Calculations on the reaction Y* + 3 F* + 3 HCl(g) → YCl3(g) + 3 HF(g) at the added Y atom (originally bonded to 6 F) on YF3(010) surface with one added formula unit of YF3 (1.66 nm² cell) with ωB97M-V//r2SCAN+rVV10 (remark: r2SCAN+rVV10 missed its lab check on which materials etch) yield an overall reaction energy per removed atom of 3.53 eV.
With r2SCAN+rVV10, we obtain for the reaction Ga* + 3 F* + 3 HNMe2(g) → Ga(NMe2)3(g) + 3 HF(g) at the added Ga atom (originally bonded to 6 F) on GaF3(01-12) surface with one added formula unit of GaF3 (2.01 nm² cell) (remark: this method missed its lab check on which materials etch) an overall reaction energy per removed atom of 4.51 eV.
With HSE06-D3(BJ)//r2SCAN+rVV10, we obtain for the reaction Al* + 3 F* + Sn(acac)2(g) → Al vacancy + AlF2(acac)(g) + SnF(acac)(g) at a top Al atom (originally bonded to 6 F) on α-AlF3(01-12) at its sixfold site (1.92 nm² cell) (remark: r2SCAN+rVV10 missed its lab check on which materials etch) an overall reaction energy per removed atom of 3.88 eV.
Calculations on the reaction Zr* + 4 F* + 2 H(Me2amd)(g) → Zr vacancy + ZrF2(Me2amd)2(g) + 2 HF(g) (Me2amd = N,N'-dimethylacetamidinate) at a top Zr atom (originally bonded to 6 F; already out on the surface, 6.4 Å from its lattice site) on fluorine-terminated m-ZrO2(-111) with a F surface density of 18.0 nm⁻² (in a rebuilt form of the surface, 1.33 nm² cell) with RPBE//r2SCAN+rVV10 (remark: r2SCAN+rVV10 missed its lab check on which materials etch; the last uptake includes an O atom's return to its site; the surface has many rebuilt forms, and lower ones may exist; the surface is metastable, as it has a lower form) yield an overall reaction energy per removed atom of 2.31 eV.
Calculations on the reaction Zr* + 4 F* + 3 SiH4(g) → Zr vacancy + ZrH3F(g) + 3 SiH3F(g) at a top Zr atom (originally bonded to 6 F) on β-ZrF4(-111) (1.80 nm² cell) with RPBE//r2SCAN+rVV10 (remark: r2SCAN+rVV10 missed its lab check on which materials etch) yield an overall reaction energy per removed atom of 4.29 eV.
Calculations on the etch reaction 1/2 Sc2O3(s) + 3 CF3COOH(g) → Sc(CF3COO)3(g) + 1.5 H2O(g) of Sc2O3 (bulk) (Ia-3) with rev-vdW-DF2//r2SCAN+rVV10 (remark: only r2SCAN+rVV10 has a lab check's verdict) yield an overall reaction energy per removed atom of 0.71 eV.
With rev-vdW-DF2//r2SCAN+rVV10, we obtain for the reaction Zr* + 4 F* + 2 NMe3(g) → ZrF4(NMe3)2(g) at the added Zr atom (originally bonded to 6 F) on β-ZrF4(100) with one added ZrF4 unit (1.54 nm² cell) (remark: not checked against measurements) an overall reaction energy per removed atom of -0.54 eV.
Calculations on the reaction La* + 3 HCl(g) + 2 CO(g) → La vacancy holding 3 H + LaCl3(CO)2(g) at a top La atom (originally bonded to 6 O) on clean hexagonal La2O3(0001) surface (1.20 nm² cell) with ωB97M-V//r2SCAN+rVV10 (remark: not checked against measurements; the last uptake includes an O atom's return to its site) yield an overall reaction energy per removed atom of -1.79 eV.
With rev-vdW-DF2//r2SCAN+rVV10, we obtain for the etch reaction MgF2(s) + 2 CF3COOH(g) → Mg(CF3COO)2(g) + 2 HF(g) of MgF2 (bulk) (P42/mnm) (remark: only r2SCAN+rVV10 has a lab check's verdict) an overall reaction energy per removed atom of 3.04 eV.
With r2SCAN+rVV10, we obtain for the reaction Cr* + 3 F* + 2 Hhfac(g) → Cr vacancy + CrF(hfac)2(g) + 2 HF(g) at a top Cr atom (originally bonded to 5 F) on fivefold site on the (01-12) surface of CrF3 (1.27 nm² cell) (remark: this method missed its lab check on which materials etch; includes a rearrangement of the surface) an overall reaction energy per removed atom of 4.55 eV.
With HSE06-D3(BJ)//r2SCAN+rVV10, we obtain for the reaction Ca* + 2 F* + Si(CH3)3(OCH3)(g) → Ca vacancy + CaF(OCH3)(g) + SiF(CH3)3(g) at a top Ca atom (originally bonded to 7 F) on CaF2(111) surface (1.52 nm² cell) (remark: r2SCAN+rVV10 missed its lab check on which materials etch) an overall reaction energy per removed atom of 6.58 eV.
Calculations on the etch reaction NiCl2(s) + Hacnac(g) → NiCl(acnac)(g) + HCl(g) (acnac = 4-iminopent-2-en-2-olate) of NiCl2 (bulk) (R-3m) with rev-vdW-DF2//r2SCAN+rVV10 (remark: only r2SCAN+rVV10 has a lab check's verdict; another spin state is close in energy) yield an overall reaction energy per removed atom of 1.75 eV.
With rev-vdW-DF2//r2SCAN+rVV10, we obtain for the reaction Zn* + 2 F* + THF(g) → Zn vacancy + ZnF2(THF)(g) at a top Zn atom (originally bonded to 5 F) on ZnF2(110) surface (1.65 nm² cell) (remark: not checked against measurements) an overall reaction energy per removed atom of 2.37 eV.
Calculations on the reaction Al* + 3 F* + 2 Hdmae(g) → Al vacancy + AlF(dmae)2(g) + 2 HF(g) (dmae = 2-dimethylaminoethoxide) at a top Al atom (originally bonded to 3 F and 3 O) on surface-fluorinated α-Al2O3(0001), 10.2 F nm⁻² (in a rebuilt form of the surface, 1.37 nm² cell) with RPBE//r2SCAN+rVV10 (remark: r2SCAN+rVV10 missed its lab check on which materials etch; the surface has many rebuilt forms, and lower ones may exist) yield an overall reaction energy per removed atom of 2.62 eV.
With r2SCAN+rVV10, we obtain for the reaction Co* + 2 Cl* + DME(g) → CoCl2(DME)(g) (DME = 1,2-dimethoxyethane) at the added Co atom (originally bonded to 4 Cl) on CoCl2(10-14) surface with one added formula unit of CoCl2 (1.49 nm² cell) (remark: not checked against measurements) an overall reaction energy per removed atom of -0.11 eV.
With ωB97M-V//r2SCAN+rVV10, we obtain for the reaction Cd* + 2 F* + 2 Si(CH3)3(OCH3)(g) → Cd vacancy + Cd(OCH3)2(g) + 2 SiF(CH3)3(g) at a top Cd atom (originally bonded to 7 F) on CdF2(111) surface (1.50 nm² cell) (remark: r2SCAN+rVV10 missed its lab check on which materials etch) an overall reaction energy per removed atom of 4.59 eV.
Calculations on the reaction In* + 3 F* + 2 Htfac(g) → In vacancy + InF(tfac)2(g) + 2 HF(g) (tfac = trifluoroacetylacetonate) at a top In atom (originally bonded to 3 O and 3 F) on fluorine-terminated bixbyite-type In2O3(111) with a F surface density of 3.4 nm⁻² (1.78 nm² cell) with HSE06-D3(BJ)//r2SCAN+rVV10 (remark: r2SCAN+rVV10 missed its lab check on which materials etch) yield an overall reaction energy per removed atom of 4.90 eV.
Calculations on the reaction Sr* + 2 F* + 2 Ga(NMe2)3(g) → Sr vacancy + Sr(NMe2)2(g) + 2 GaF(NMe2)2(g) at a top Sr atom (originally bonded to 7 F) on SrF2(111) (1.29 nm² cell) with RPBE//r2SCAN+rVV10 (remark: r2SCAN+rVV10 missed its lab check on which materials etch) yield an overall reaction energy per removed atom of 6.63 eV.
Calculations on the reaction Ba* + 2 F* + 2 HNMe2(g) → Ba vacancy + Ba(NMe2)2(g) + 2 HF(g) at a top Ba atom (originally bonded to 7 F) on BaF2(111) surface (1.48 nm² cell) with HSE06-D3(BJ)//r2SCAN+rVV10 (remark: r2SCAN+rVV10 missed its lab check on which materials etch) yield an overall reaction energy per removed atom of 9.15 eV.
Calculations on the reaction Co* + 2 HCl(g) + pyridine(g) → Co vacancy holding 2 H + CoCl2(py)(g) (py = pyridine) at a top Co atom (originally bonded to 5 O) on (100)-oriented CoO with a clean surface (1.42 nm² cell) with rev-vdW-DF2//r2SCAN+rVV10 (remark: not checked against measurements; a structure isn't fully relaxed; its electronic state is in doubt) yield an overall reaction energy per removed atom of -1.87 eV.
With HSE06-D3(BJ)//r2SCAN+rVV10, we obtain for the etch reaction NiF2(s) + NH3(g) → NiF2(NH3)(g) of NiF2 (bulk) (P42/mnm) (remark: only r2SCAN+rVV10 has a lab check's verdict) an overall reaction energy per removed atom of 1.98 eV.
With r2SCAN+rVV10, we obtain for the reaction In* + 3 F* + Htfac(g) → In vacancy + InF2(tfac)(g) + HF(g) (tfac = trifluoroacetylacetonate) at a top In atom (originally bonded to 6 F) on InF3(01-12) surface (1.17 nm² cell) (remark: this method missed its lab check on which materials etch) an overall reaction energy per removed atom of 4.24 eV.
Calculations on the reaction Sn* + 4 F* + 4 CH3COOH(g) → Sn vacancy + Sn(CH3COO)4(g) + 4 HF(g) at a top Sn atom (originally bonded to 6 F) on SnF4(001) surface (1.65 nm² cell) with rev-vdW-DF2//r2SCAN+rVV10 (remark: r2SCAN+rVV10 missed its lab check on which materials etch) yield an overall reaction energy per removed atom of 2.75 eV.
Calculations on the etch reaction LaCl3(s) + 2 HNMe2(g) → LaCl(NMe2)2(g) + 2 HCl(g) of LaCl3 (bulk) (P63/m) with r2SCAN+rVV10 yield an overall reaction energy per removed atom of 6.25 eV.